We ran WC on orthorhombic Co3HgZn2Zr3 in Amm2 (remark: doubtful: it includes the strain energy of another functional's geometry) and found that its ZrCoZn–ZrCoHg mixing energy (P-62m endmembers as reference) is -10.35 meV per atom.